Experimentally, unstrained SiO2 (quartz, P3121) has a band gap of 9.0 eV (approximate). vdW-DF-cx predicts that alpha-quartz SiO2 (-1.5% biaxial strain in the (0001) plane) has a computed energy band gap of 5.93 eV.

r²SCAN gives TaZr2SnSe3S5 (space group P3m1) (on the lattice of TaMo2SnSe3S5) an average DOS within approximately ±0.4 eV of the Fermi level of 0.417 states/eV per atom.

MACE-MPA-0 (machine-learned potential) gives monoclinic TiV2NbO8 (space group No. 12) an average volume per atom of 11.1 Å³ per atom.

DFT-LDA predicts that monoclinic LiSbBr4 (space group No. 10) (at 1 GPa) has a computed smallest direct gap of 1.900 eV.

DFT-LDA predicts that monoclinic SnZnGe2N4 (space group No. 8) has an average volume per atom of 13.1 Å³ per atom.

vdW-DF-cx predicts that trigonal VMoSe2Te2 (space group No. 156) (on the lattice of WMoSe2Te2) has an average DOS within approximately ±0.2 eV of the Fermi level of 0.242 states/eV per atom, a spin polarization P close to the Fermi level of -35.73 % and a highest spin magnetic moment among all atomic sites of 0.949 μ_B.

GFN1-xTB (tight binding) predicts that monoclinic Ga2TiO5 (space group No. 15) (+1.6% uniaxial strain along [010], other dimensions held) has a strain energy of 1.954 meV atom⁻¹ and a tension-positive uniaxial stress of 3.858 GPa.

r²SCAN+D4 gives orthorhombic Al4P3As (space group No. 38) a direction-averaged hole mass mh (harmonic mean) of 0.330 m₀, a Hill-averaged shear modulus GH of 50.04 GPa, a Young's modulus (Voigt–Reuss–Hill average) of 126.3 GPa, a Voigt-Reuss-Hill Poisson ratio ν_VRH of 0.262 and a Vickers hardness (empirical model) of 7.556 GPa.

GGA-PBEsol predicts that In2PAs (space group P-4m2) (+2.25% biaxial strain in the (001) plane) (remark: without LO-TO splitting) has a highest-frequency Γ mode without LO–TO splitting of 291 cm^-1.

vdW-DF2 predicts that trigonal NbPCl (space group No. 156) has an average DOS within approximately ±0.2 eV of the Fermi level of 1.547 states/eV per atom and a mean Fermi speed of 1.332 10⁵ m/s.

GGA-PBE gives trigonal Co9Pd5 (space group No. 156) an average DOS within approximately ±0.4 eV of the Fermi level of 1.031 states/eV per atom, a spin polarization P close to the Fermi level of -64.71 % and a highest spin magnetic moment among all atomic sites of 1.967 μ_B.

AM05 predicts that GaP (space group P-6m2) has an average DOS within approximately ±0.2 eV of the Fermi level of 0.401 states/eV per atom.

PW91 predicts that orthorhombic YRe2SiC (space group No. 63) has an average DOS within approximately ±0.2 eV of the Fermi level of 0.448 states/eV per atom.

GGA-PBEsol gives rock-salt PbTe (space group Fm-3m) (+1% biaxial strain in the (001) plane, other dimensions held) an average nearest-neighbor distance of 3.222 Å, a minimum first-shell distance around Te of 3.222 Å and a longest center-to-vertex distance in the Te coordination polyhedron of 3.254 Å.

GGA-PBEsol predicts that monoclinic LuScTa2O8 (space group No. 3) has a lattice parameter a of 4.889 Å, a b lattice parameter of 5.677 Å, a c-axis lattice parameter of 5.146 Å, a volumetric mass density of 8.259 g cm⁻³, an average nearest-neighbor distance of 1.962 Å and a β angle of the conventional unit cell of 92.42 degrees.

MACE-MPA-0 (machine-learned potential) gives monoclinic As2FeAlO6 (space group No. 12) a Hill-averaged shear modulus GH of 58.57 GPa and a Young's modulus (Voigt–Reuss–Hill average) of 149.7 GPa.